- AlCl adsorbed on bare Cu(111), coverage 1.14 per nm², intact: r2SCAN+rVV10 deformation energy of the surface 0.02 eV, deformation energy of the adsorbate 0.02 eV, interaction energy of the deformed adsorbate and surface -2.70 eV, nonlocal dispersion term of the adsorption energy -0.22 eV, zero-point energy change on adsorption 0.04 eV, highest harmonic wavenumber of the adsorbate 587 cm-1
- Zr substituting for Hf at the 180° domain wall on (100) in ferroelectric orthorhombic (Pca2_1) HfO2, wall without tetragonal-mode reversal or polar-layer shift, moving with O kept inside its cation tetrahedron, one q = 0 defect per 51 Å² of wall, located at (0.5, 0, 0.5) in the non-polar parent cell: HSE06 on r2SCAN+rVV10 geometries (remark: not checked against measurements; depends on the cell's width) barrier for the same area of wall without the defect 0.337 eV
- clean TiN (100) facet, CF3COOH adsorbed, 1.16 nm² supercell: r2SCAN+rVV10 shortest distance from the molecule's O to the surface's Ti 1.88 Å, shortest distance from the molecule's C to the surface's Ti 2.25 Å, elongation of the molecule's most stretched C-O bond on adsorption 18 %, net Bader charge of the adsorbed molecule -1.21 e
- reaction of [Ni(H2O)6]²⁺ with C5HF6O2⁻ in water to give [Ni(C5HF6O2)(H2O)4]⁺ and 2 H2O, ligand, in any protonation state: hexafluoroacetylacetonate: ωB97M-V/SMD//B3LYP-D4 with 12 explicit outer waters (remark: this method missed its lab check; the method's mean absolute error on like measurements is 1.8 log units) log10 of the binding constant at 25 °C 7.3, standard Gibbs energy of reaction at 25 °C -41.9 kJ/mol
- gas-phase dissociative ionization e⁻ + La(OMe) → La + OCH3⁺ (rearranged) + 2 e⁻: CCSD(T)//ωB97X-D3(BJ) (remark: not checked against measurements; spin-contaminated; an atom's spin-orbit lowering may be too small) thermochemical threshold energy at 0 K 12.19 eV
- amorphous Si3N4 with 4.3 NH2 and 4.3 NH per 100 Å² of surface, reaction N-H* + HfCpCl3 → N-Hf(C5H5)Cl2* + HCl (HfCpCl3 = trichloro(cyclopentadienyl)hafnium), 10 Pa gas pressure, 1.16 nm² cell: transition-state theory on ωB97M-V//r2SCAN+rVV10 (remark: r2SCAN+rVV10 missed its lab check on sticking probabilities; its edge-sharing tetrahedra may be unusually reactive; one patch of a glass that a learned potential made; the adsorbed by-product has given its proton to another atom; the slab has a lower form) log10 of the reverse rate constant in s⁻¹ (250 °C) 10.5
- clean Ru(0001), reaction Ru(EtCp)2 → C14H17Ru* + H* (by C-H scission; Ru(EtCp)2 = bis(ethylcyclopentadienyl)ruthenium) at a full inhibitor layer of pivalic acid (bound by tBuCOOH → C5H9O2* + ½ H2; 3.8 per nm²), less one molecule per cell,, 1.57 nm² supercell: r2SCAN+rVV10 (remark: an unconfirmed saddle; the inhibitors move aside, over an unknown barrier) reacting C-H distance at the transition state 1.63 Å, reacting H-Ru distance at the transition state 1.70 Å, reacting C-Ru distance at the transition state 2.35 Å
- gas-phase dissociation BH(NEtMe) → B(NEtMe) + H: B2GP-PLYP-D3(BJ)//ωB97X-D3(BJ) (remark: not checked against measurements) bond dissociation energy at 0 K 3.01 eV